Computed values

crystal; symmetry; method; remark; result
monoclinic Ga2S3; Cc; DFT-r2SCAN; signs depend on the cell's orientation; "piezoelectric constant d11 -3.3 pC/N; piezoelectric constant d12 2.6 pC/N; piezoelectric constant d13 0.8 pC/N; piezoelectric constant d15 -0.9 pC/N; piezoelectric constant d24 3.6 pC/N; piezoelectric constant d26 3.9 pC/N"
CdS; P63mc; r²SCAN+rVV10 and r²SCAN; signs depend on the cell's orientation; "piezoelectric constant d15 -14.9 pC/N; piezoelectric constant d31 -4.5 pC/N; piezoelectric constant d33 9.0 pC/N"
AlNiGd₃S₇; P6₃, hexagonal; r²SCAN and HSE06; signs depend on the cell's orientation; "piezoelectric constant d14 -0.3 pC/N; piezoelectric constant d15 2.8 pC/N; piezoelectric constant d31 4.0 pC/N; piezoelectric constant d33 -12.1 pC/N"
IrPtSrO₆; P312, trigonal; r²SCAN and HSE06; signs depend on the cell's orientation; "piezoelectric constant d14 -4.3 pC/N; piezoelectric constant d22 -2.6 pC/N"
AlAg₂SbS₄; P1, triclinic; DFT-r2SCAN; signs depend on the cell's orientation; "piezoelectric constant d21 21.3 pC/N; piezoelectric constant d22 -24.7 pC/N; piezoelectric constant d23 1.1 pC/N; piezoelectric constant d24 -13.3 pC/N; piezoelectric constant d25 -15.5 pC/N; piezoelectric constant d26 -29.1 pC/N"
MnAl2SeS3; P1; r²SCAN and HSE06; signs depend on the cell's orientation; "piezoelectric constant d31 -1.3 pC/N; piezoelectric constant d32 2.4 pC/N; piezoelectric constant d33 -1.1 pC/N; piezoelectric constant d34 0.4 pC/N; piezoelectric constant d35 -0.7 pC/N; piezoelectric constant d36 7.1 pC/N"
Ag5CuF8; I-4; r²SCAN and HSE06; signs depend on the cell's orientation; "piezoelectric constant d14 -1.9 pC/N; piezoelectric constant d15 -4.2 pC/N; piezoelectric constant d31 -10.5 pC/N; piezoelectric constant d36 -1.2 pC/N"
InAsS4; I-4; r²SCAN+rVV10 and r²SCAN; signs depend on the cell's orientation; "piezoelectric constant d14 0.0 pC/N; piezoelectric constant d15 -1.5 pC/N; piezoelectric constant d31 -6.1 pC/N; piezoelectric constant d36 -19.4 pC/N"
ordered Mg₀.₅Cd₀.₅Se; R3m, rhombohedral; r²SCAN+rVV10 and r²SCAN; signs depend on the cell's orientation; "piezoelectric constant d15 3.9 pC/N; piezoelectric constant d22 4.6 pC/N; piezoelectric constant d31 3.0 pC/N; piezoelectric constant d33 -6.1 pC/N"
GaIn₄AgSe₈; P4̄2m, tetragonal; r²SCAN+rVV10 and r²SCAN; signs depend on the cell's orientation; "piezoelectric constant d14 -12.2 pC/N; piezoelectric constant d36 -11.5 pC/N"
ordered Cd₀.₈Zn₀.₂S; R3m, rhombohedral; DFT-r2SCAN; signs depend on the cell's orientation; "piezoelectric constant d15 -8.1 pC/N; piezoelectric constant d22 -2.6 pC/N; piezoelectric constant d31 -2.8 pC/N; piezoelectric constant d33 5.1 pC/N"
Be₂GeSiP₄; I4̄, tetragonal; DFT-r2SCAN; signs depend on the cell's orientation; "piezoelectric constant d14 -1.8 pC/N; piezoelectric constant d15 0.0 pC/N; piezoelectric constant d31 -0.1 pC/N; piezoelectric constant d36 -1.4 pC/N"
FeMg₂TeO₆; P1, triclinic; r²SCAN+U and HSE06; signs depend on the cell's orientation; "piezoelectric constant d31 -1.0 pC/N; piezoelectric constant d32 0.3 pC/N; piezoelectric constant d33 0.2 pC/N; piezoelectric constant d34 -1.8 pC/N; piezoelectric constant d35 -1.4 pC/N; piezoelectric constant d36 1.4 pC/N"
BaCu₄TiO₁₇P₄; P42₁2, tetragonal; r²SCAN and HSE06; signs depend on the cell's orientation; piezoelectric constant d14 0.1 pC/N
Cd₄TeSeS₂; I4̄2m, tetragonal; r²SCAN+rVV10 and r²SCAN; signs depend on the cell's orientation; "piezoelectric constant d14 10.7 pC/N; piezoelectric constant d36 10.1 pC/N"
ordered Cd₀.₅Zn₀.₅Te; P4̄m2, tetragonal; r²SCAN+rVV10 and r²SCAN; signs depend on the cell's orientation; "piezoelectric constant d15 -1.6 pC/N; piezoelectric constant d31 -0.3 pC/N"